DFT results

## Ni3Sn-type InTi₃, Sc_Ti, site fraction 1/18
HSE06 results
N(E) within ~0.4 eV of EF: 0.760 states/eV per atom

## rhombohedral intermetallic BaMgCu₂ in R3̄m, Pb_Mg, site fraction 1/8
r2SCAN results
unit-cell parameter a: 4.547 Å
c: 16.76 Å
mean dopant–neighbour distance over the 6 closest atoms: 2.721 Å
relative change in volume per atom: 0.680 %

## 2H-TaSe₂ in P6₃/mmc, Hf_Ta, site fraction 1/8
rVV10 results
remark: doubtful: the cells may differ in a second way, such as a distortion that only some of them made, so their differences needn't come from the stated change
N(E) within ~0.4 eV of EF: 0.625 states/eV per atom

## monoclinic GaAl₃NPAs₂ in Cm
GFN1-xTB (tight binding) results
volume: 19.0 A^3/atom

## cubic intermetallic MgYAu₂ in Fm3̄m, Ni_Au, site fraction 1/16
r²SCAN+rVV10 results
ΔE_sub: 1.40 eV

## Y4GaScN6 in C2/m
r2SCAN results
hole effective mass (harmonic mean over directions): 0.444 m0

## rhombohedral hafnium zirconium niobium nitride (HfZr₃NbN₅) in R3m, Bᵢ×, 30-atom host supercell, chemical potentials taken from the elemental phases
r2SCAN results
formation energy: 3.68 eV

## monoclinic magnesium cadmium zinc oxide (MgCd₂Zn₅O₈) in Pm, Oᵢ×, 32-atom host supercell, chemical potentials taken from the elemental phases
HSE06 results
formation energy: 1.66 eV

## cubic yttrium aluminum oxide (Y₃AlO) in Pm3̄m, Ta_Y, site fraction 1/24
PET-MAD-S 1.6 (machine-learned potential) results
ΔE_sub: 1.75 eV

## tetragonal intermetallic Y₃Zn in P4/mmm, Oᵢ×, calculated in a cell of 32 atoms
r2SCAN results
N(E) within ~0.4 eV of EF: 1.124 states/eV per atom

## D019 GaMn₃, Zr_Mn, site fraction 1/18
PBEsol results
remark: not the ground state
ΔE_sub: 0.04 eV

## 2H-ZnSe, Si_Se, site fraction 1/18
r2SCAN results
theoretical largest Eg near the Fermi energy: 0.870 eV
theoretical gap between the highest occupied and lowest unoccupied levels: 0.214 eV
measured: undoped ZnSe (wurtzite, P63mc): band gap 2.8 eV (0 K, direct)

## hexagonal hafnium molybdenum silicide (Hf₂Mo₃Si) in P6₃/mmc, V_Mo×, 36-atom host supercell, chemical potentials taken from the elemental phases
PET-OMAD-S (machine-learned potential) results
formation energy: 2.38 eV

## Ni5InTe in P4/mmm, Se substituting for Te, 1 in 4
PET-MAD-S 1.6 (machine-learned potential) results
ΔE_sub: -0.22 eV

## hexagonal barium gold tin arsenide (Ba₂Au₂SnAs) in P6̄m2, V_As×, 24-atom host supercell, chemical potentials taken from the elemental phases
SevenNet-l3i5 (machine-learned potential) results
formation energy: 1.44 eV

## Ni2AuGa in Pmma
PBEsol results
E_f: -0.24 eV per atom

## trigonal intermetallic Au₂ZnGa₂ in P3̄m1
PET-OMat-S (machine-learned potential) results
C44: 10.41 GPa
Poisson's ratio (Hill): 0.430
polycrystalline longitudinal sound velocity: 2.910 km/s
S-wave velocity of the polycrystalline material: 1.017 km/s
elastic-constant Debye temperature TD: 129.8 K

## tetragonal intermetallic YZr₄Ru₅(110) in P4/mmm, film 4.6 angstroms in thickness
PBEsol results
WF: 4.00 eV

## rhombohedral lanthanum vanadium oxide (LaVO₃) in R3̄c
HSE06 results
remark: not the ground state
N(E) within ~0.4 eV of EF: 0.001 states/eV per atom
largest on-site spin moment: 1.631 μB
measured: LaVO3 (distorted perovskite): ordered moment 1.3 μB (for V, 4.2 K, neutron diffraction)

## tetragonal intermetallic Au₂PdSn(100) in I4̄m2, film 6.1 angstroms in thickness
r2SCAN results
WF: 4.75 eV

## monoclinic SiO₂ in C2/m
DD-RSH-CAM results
theoretical largest Eg near the Fermi energy: 11.44 eV
theoretical gap between the highest occupied and lowest unoccupied levels: 11.44 eV
measured: SiO2 (phase not stated): band gap 9.0 eV (indirect)

## monoclinic Zn₂SiF₈ in C2/m, S_F (2-fold site), site fraction 1/24
HSE06 results
remark: doubtful: it includes the strain energy of another functional's geometry
ΔE_sub: 5.40 eV

## monoclinic In₂Mg₄AsPN₈ in Pm
MS-B86bl results
theoretical band gap: 1.83 eV

## rhombohedral tantalum ruthenium nickel silicide (Ta₂RuNiSi₂) in R3m, (112̄0) facet, film 10.2 angstroms in thickness
HSE06 results
remark: doubtful: it includes the strain energy of another functional's geometry
γ_surf: 2.68 J m-2

## rhombohedral Zn₂Hg₂SeTe₃ in R3m, P_Se, site fraction 1/4
MACE-MPA-0 (machine-learned potential) results
ΔE_sub: 1.05 eV

## triclinic Cd₄AtCl₇ in P1
r2SCAN results
conduction-band effective mass: 0.43 m0

## NaCN4H3O in Pmma, sheet, 1 layer
MS1 results
electron affinity: 1.32 eV

## ErMg₂ Laves phase
HSEsol results
magnetic moment: 1.14 μ_B/atom

## trigonal RhSrO₆At(112̄0) in P312, film 5.4 angstroms in thickness
SCAN+rVV10 results
electron affinity: 4.52 eV

## ScAu2AgGa2 in P-3m1, (11-20) surface, 4.4 Å film
LDA results
theoretical band gap: 0.00 eV

## orthorhombic iridium boride (IrB) in Cmcm
HSE06 results
N(E) within ~0.4 eV of EF: 0.079 states/eV per atom

## rhombohedral InCdPS(112̄0) in R3m, film 6.2 angstroms in thickness
PBEsol results
electron affinity: 4.21 eV